DFT results

At the ωB97X-D3(BJ) level, the reactant complex of the gas-phase protolysis Ir(EtCp)(CO)2 + HCOOH → Ir(HCOO)(CO)2 + EtCpH (singlet; EtCpH: 1-ethylcyclopentadiene) shows an iridium–carbon distance for the bond that the reaction cleaves of 2.23 angstrom, a Mayer bond order of the Ir–C bond broken in the reaction of 1.81, a hydrogen–oxygen distance for the bond that the reaction cleaves of 0.99 angstrom, a Mayer bond order of the H–O bond broken in the reaction of 0.86, an Ir–O separation for the bond created by the reaction of 3.44 angstrom and an Ir-O Mayer bond order (bond formed by the reaction) of 0.00.
At the ωB97X-D3(BJ) level, the gas-phase ligand exchange Ir(EtCp)(CO)2 + AlH3 → IrH(CO)2 + AlH2(EtCp) shows an Ir–C interatomic distance for the bond that reacts in the first reactant of 2.23 angstrom, a MBO(Ir–C) for the reacting bond in the first reactant of 1.79, an Ir partial charge in the first reactant (Hirshfeld scheme) of 0.04 e, a r(Al-H) for the reacting bond of reactant 2 of 1.59 angstrom, a second-reactant Mayer bond order for the Al–H bond that undergoes reaction of 0.95 and a q_Hirshfeld(Al) in reactant 2 of 0.49 e.